First-principles data

Calculations on PuPt2Si2 [P4/nmm] (+0.5% biaxial strain in the (001) plane) with r2SCAN (remark: not the ground state) yield a cell volume per atom of 17.6 Å³ per atom.

Calculations on NaAuO2 [Cmcm] (+2% uniaxial strain along [010]) with AM05 yield a cell volume per atom of 15.6 Å³ per atom.